{"formula": "tantala", "sg": "Pmmn, No. 59", "case": "-0.5% biaxial strain in the (100) plane", "xc": "PBE", "maximum first-shell bond length around tantalum [angstrom]": 2.211, "lattice strain perpendicular to the (100) planes [%]": 0.387}
{"formula": "NbO10TaV2", "sg": "Pm, No. 6", "case": "-2% uniaxial strain along [010]", "xc": "PBE", "maximum first-shell bond length around tantalum [angstrom]": 2.284, "mean transverse normal strain [%]": 0.681}
{"formula": "Hf2TaNbC4", "sg": "C2/m", "case": "+1.5% biaxial strain in the (001) plane", "xc": "r2SCAN", "maximum first-shell bond length around tantalum [angstrom]": 2.271, "lattice strain perpendicular to the (001) planes [%]": -0.708}
{"formula": "Ba2Ta2O7", "sg": "Imma", "case": "+1.5% biaxial strain in the (010) plane", "xc": "r2SCAN", "maximum first-shell bond length around tantalum [angstrom]": 2.053, "lattice strain perpendicular to the (010) planes [%]": -1.355}
{"formula": "Hf2ZrTaSe8", "sg": "P2/m", "case": "-1% uniaxial strain along [010]", "xc": "r²SCAN+D3(BJ)", "maximum first-shell bond length around tantalum [angstrom]": 2.617}
{"formula": "HfNbO8TaZr", "sg": "Cmm2, No. 35", "case": "+2% uniaxial strain along [100]", "xc": "r2SCAN", "maximum first-shell bond length around tantalum [angstrom]": 2.022, "mean transverse normal strain [%]": -0.305}
{"formula": "C3Nb2Ta", "sg": "Immm, No. 71", "case": "+0.5% biaxial strain in the (001) plane", "xc": "PBE", "maximum first-shell bond length around tantalum [angstrom]": 2.249, "lattice strain perpendicular to the (001) planes [%]": -0.293}
{"formula": "aluminium tantalate", "sg": "Cmc21, No. 36", "case": "-1.5% biaxial strain in the (001) plane", "xc": "PBEsol", "maximum first-shell bond length around tantalum [angstrom]": 2.024, "lattice strain perpendicular to the (001) planes [%]": 1.926}
{"formula": "AsNbPTa", "sg": "Imm2, No. 44", "case": "-3.6% biaxial strain in the (010) plane", "xc": "r2SCAN", "maximum first-shell bond length around tantalum [angstrom]": 2.580, "lattice strain perpendicular to the (010) planes [%]": 3.415}
{"formula": "TaNbMo2", "sg": "P2/m", "case": "+2.4% uniaxial strain along [100]", "xc": "PBEsol", "maximum first-shell bond length around tantalum [angstrom]": 2.869, "mean transverse normal strain [%]": -0.885}
{"formula": "MoSi4TaTi2", "sg": "Pmm2, No. 25", "case": "-0.75% biaxial strain in the (001) plane", "xc": "PBE", "maximum first-shell bond length around tantalum [angstrom]": 3.009}
{"formula": "TaMn3Zn4", "sg": "Cmmm", "case": "+1.5% biaxial strain in the (100) plane", "xc": "PBEsol", "maximum first-shell bond length around tantalum [angstrom]": 2.778, "lattice strain perpendicular to the (100) planes [%]": -2.562}
{"formula": "CN2Ta3", "sg": "Amm2, No. 38", "xc": "PBEsol", "maximum first-shell bond length around tantalum [angstrom]": 2.175}
{"formula": "WTa3O8", "sg": "Pmmm", "case": "-0.8% uniaxial strain along [100]", "xc": "PBE", "maximum first-shell bond length around tantalum [angstrom]": 2.081, "mean transverse normal strain [%]": 0.220}
{"formula": "Al4NbNi2Ta", "sg": "Cm, No. 8", "case": "at 7.5 GPa", "xc": "PBEsol", "maximum first-shell bond length around tantalum [angstrom]": 2.758, "relative volume change [%]": -4.381}
{"formula": "Co2NbRu2Ta", "sg": "Imm2, No. 44", "xc": "r2SCAN", "maximum first-shell bond length around tantalum [angstrom]": 3.005}
{"formula": "NbSe5Ta", "sg": "Cm, No. 8", "case": "-1.5% uniaxial strain along [001]", "xc": "PBE", "maximum first-shell bond length around tantalum [angstrom]": 2.589, "mean transverse normal strain [%]": 0.004}
{"formula": "TaZn2", "sg": "Cmmm, No. 65", "case": "+0.8% uniaxial strain along [001]", "xc": "PBEsol", "maximum first-shell bond length around tantalum [angstrom]": 2.837, "mean transverse normal strain [%]": -0.256}
{"formula": "CN2NbTaV", "sg": "Amm2, No. 38", "case": "-1.5% biaxial strain in the (010) plane", "xc": "r2SCAN", "maximum first-shell bond length around tantalum [angstrom]": 2.167, "lattice strain perpendicular to the (010) planes [%]": 1.053}
{"formula": "ordered Ta1.6Nb0.4C", "sg": "C2/m, No. 12", "case": "+3% uniaxial strain along [100]", "xc": "PBEsol", "maximum first-shell bond length around tantalum [angstrom]": 2.207, "mean transverse normal strain [%]": -0.711}
{"formula": "PtS4Ta", "sg": "P2/m, No. 10", "case": "at 2 GPa", "xc": "PBE+D3(BJ)", "maximum first-shell bond length around tantalum [angstrom]": 2.472, "relative volume change [%]": -4.340}
{"formula": "ordered Nb0.25Ta0.75Si", "sg": "Pmmm, No. 47", "xc": "r2SCAN", "remark": "doubtful", "maximum first-shell bond length around tantalum [angstrom]": 3.219}
{"formula": "Al4TaTi", "sg": "Amm2, No. 38", "xc": "PBE", "maximum first-shell bond length around tantalum [angstrom]": 3.042}
{"formula": "TaPtSe4", "sg": "C2/m", "case": "at 1 GPa", "xc": "PBE+D3(BJ)", "maximum first-shell bond length around tantalum [angstrom]": 2.593, "relative volume change [%]": -2.365}
{"formula": "ordered Nb0.5Ta0.5Si", "sg": "Pmm2, No. 25", "case": "-3% uniaxial strain along [001]", "xc": "PBEsol", "maximum first-shell bond length around tantalum [angstrom]": 3.278, "mean transverse normal strain [%]": 0.824}
{"formula": "SnTa2Zn", "sg": "Pmmm, No. 47", "case": "+0.8% biaxial strain in the (001) plane", "xc": "PBE", "maximum first-shell bond length around tantalum [angstrom]": 3.018, "lattice strain perpendicular to the (001) planes [%]": -0.436}
{"formula": "M'-yttrium tantalate", "case": "-0.5% biaxial strain in the (100) plane", "xc": "PBEsol", "maximum first-shell bond length around tantalum [angstrom]": 2.194, "lattice strain perpendicular to the (100) planes [%]": 0.338}
{"formula": "O5TaV", "sg": "Pm, No. 6", "case": "at 4.5 GPa", "xc": "PBE", "maximum first-shell bond length around tantalum [angstrom]": 2.098, "relative volume change [%]": -5.495}
{"formula": "Cl8InTa", "sg": "P2, No. 3", "case": "+0.75% biaxial strain in the (010) plane", "xc": "PBE+D3(BJ)", "maximum first-shell bond length around tantalum [angstrom]": 2.577, "lattice strain perpendicular to the (010) planes [%]": -0.691}
{"formula": "Cu2NbS6Ta", "sg": "Pmc21, No. 26", "case": "+1.6% uniaxial strain along [010]", "xc": "PBE", "maximum first-shell bond length around tantalum [angstrom]": 2.817, "mean transverse normal strain [%]": -0.423}
{"formula": "Si4TaTi", "sg": "Amm2, No. 38", "xc": "PBEsol", "maximum first-shell bond length around tantalum [angstrom]": 2.918}
{"formula": "CNTaW", "sg": "Pmm2, No. 25", "case": "+2% biaxial strain in the (001) plane", "xc": "PBEsol", "maximum first-shell bond length around tantalum [angstrom]": 2.241, "lattice strain perpendicular to the (001) planes [%]": -1.078}